Computed values

compound	case	functional	remark	result
amorphous As2Se3	one NH3 molecule, at one cell's bottleneck, centred 2.09 Å from the nearest atom of the undisturbed glass, closest contact N to As 2.48 Å	PBE0-D3(BJ) on r2SCAN+rVV10 geometries	not checked against measurements; a learned potential made the glass; a lower path may be missing	barrier to permeation (highest point of the easiest path through the glass, relative to the free gas) 0.03 eV
organosilica glass (SiCOH) with Si:CH3 = 3:2 (model composition Si₂₇C₁₈O₄₅H₅₄)	one H2O molecule, at one cell's bottleneck, in a ring of 12 Si and 12 O atoms, centred 2.22 Å from the nearest atom of the undisturbed glass, closest contact H to H 1.95 Å	r2SCAN+rVV10	not checked against measurements; the glass is a bond-switching model; a lower path may be missing	barrier to permeation (highest point of the easiest path through the glass, relative to the free gas) 0.03 eV; barrier to diffusion (highest point of the easiest path through the glass, relative to the lowest site) 0.53 eV; zero-point correction to the barrier to permeation 0.08 eV
a-Hf₂Si₂O₅N₂	one He atom, at one cell's bottleneck, in a ring of 1 Hf, 5 Si, 4 N and 2 O atoms, centred 1.98 Å from the nearest atom of the undisturbed glass, closest contact He to O 2.17 Å	r2SCAN+rVV10	not checked against measurements; a learned potential made the glass	barrier to permeation (highest point of the easiest path through the glass, relative to the free gas) 0.56 eV; barrier to diffusion (highest point of the easiest path through the glass, relative to the lowest site) 0.55 eV; zero-point correction to the barrier to permeation 0.06 eV
a-TiSi₂O₆	one Kr atom, at one cell's bottleneck, in a ring of 3 Ti, 4 Si and 7 O atoms, centred 2.19 Å from the nearest atom of the undisturbed glass, closest contact Kr to O 2.66 Å	rev-vdW-DF2 on r2SCAN+rVV10 geometries	not checked against measurements; a learned potential made the glass	barrier to permeation (highest point of the easiest path through the glass, relative to the free gas) 2.18 eV
a-Al₃O₃N	one N2 molecule, at one cell's bottleneck, in a ring of 6 Al and 6 O atoms, centred 0.77 Å from the nearest atom of the undisturbed glass, closest contact N to Al 1.92 Å	PBE0-D3(BJ) on r2SCAN+rVV10 geometries	not checked against measurements; a learned potential made the glass; bonds of the glass change; for the intact gas, which may also react with the glass; a lower path may be missing	barrier to permeation (highest point of the easiest path through the glass, relative to the free gas) 5.03 eV; barrier to diffusion (highest point of the easiest path through the glass, relative to the lowest site) 3.97 eV
a-ZrSiO₄	one N2 molecule, at one cell's bottleneck, in a ring of 5 Zr, 4 Si and 9 O atoms, centred 1.87 Å from the nearest atom of the undisturbed glass, closest contact N to O 2.45 Å	rev-vdW-DF2 on r2SCAN+rVV10 geometries	not checked against measurements; a learned potential made the glass; bonds of the glass change	barrier to permeation (highest point of the easiest path through the glass, relative to the free gas) 1.47 eV; barrier to diffusion (highest point of the easiest path through the glass, relative to the lowest site) 1.06 eV
amorphous SiO_x (x = 1.75) in a supercell of composition Si₄₀O₇₀	one triplet O2 molecule, at one cell's bottleneck, in a ring of 8 Si and 8 O atoms, centred 2.3 Å from the nearest atom of the undisturbed glass, closest contact O to O 2.65 Å	r2SCAN on r2SCAN+rVV10 geometries	not checked against measurements; the glass is a bond-switching model; the search can miss sites where the gas takes an electron or reacts	barrier to permeation (highest point of the easiest path through the glass, relative to the free gas) 0.30 eV; barrier to diffusion (highest point of the easiest path through the glass, relative to the lowest site) 0.42 eV
a-MgAl₂O₄	one He atom	PBE0-D3(BJ) on r2SCAN+rVV10 geometries	not checked against measurements; a learned potential made the glass	barrier to permeation (highest point of the easiest path through the glass, relative to the free gas, median over 5 cells) 1.49 eV; barrier to diffusion (highest point of the easiest path through the glass, relative to the lowest site, median over 5 cells) 1.23 eV